Simulation summary

Q: What does r2SCAN+SOC give for Y8SiTe3Se3 (R-3m)?
A: The near-Fermi-level density of states (DOS, window half-width ≈ 0.4 eV) is 0.430 states/eV per atom.

Task: estimate the optPBE-vdW result for Cr_V (next to 12 Co) in V3Co7 (C2/m, #12) (substituted fraction x = 1/9).
Answer: near-Fermi-level density of states (DOS, window half-width ≈ 0.4 eV) 1.073 states/eV per atom

Task: estimate the DFT (PBEsol) result for neutral Vac_Ga (site 6 of 8) in Ga8As3Sb5 (P1, #1) (calculated in a cell of 32 atoms).
Answer: near-Fermi-level density of states (DOS, window half-width ≈ 0.4 eV) 0.235 states/eV per atom

Q: What does optB88-vdW give for rock salt InTe?
A: The near-Fermi-level density of states (DOS, window half-width ≈ 0.4 eV) is 0.491 states/eV per atom.